When polar orthorhombic (Pca21) Hf0.5Zr0.5O2 with Y on 6.25% of the cation sites and H on 3.12% of the anion sites (stress-free, one quasi-random Hf15Zr15Y2O62H2 cell) is calculated with r2SCAN+rVV10 (remark: not checked against measurements), the lattice parameter a is 5.258 angstrom, the lattice parameter b is 5.053 angstrom and the lattice constant c is 5.084 angstrom. We ran r2SCAN+rVV10 on rock salt GaN with Be on 4.17% of the cation sites and Sn on 4.17% of the cation sites (stress-free, one quasi-random Ga44Be2Sn2N48 cell) (remark: not checked against measurements) and found that its lattice parameter a is 4.227 angstrom. When vacancy-compensated Ce-doped zinc-blende ZnO (Ce on 4.17% and vacancies on 4.17% of cation sites) (stress-free, one quasi-random Zn44Ce2O48 cell) is calculated with r2SCAN+rVV10 (remark: not checked against measurements), the lattice parameter a is 4.541 angstrom. When vacancy-compensated Al-doped zinc-blende Zn0.67Mg0.33O (Al on 12.5% and vacancies on 6.25% of cation sites) (stress-free, one quasi-random Zn23Mg16Al6O48 cell) is calculated with r2SCAN+rVV10 (remark: not checked against measurements), the lattice parameter a is 4.511 angstrom.